{"compound": "tetragonal SrKAs", "space_group": "P4/nmm, no. 129", "method": "r²SCAN+rVV10", "net moment [μB per atom]": 0.00}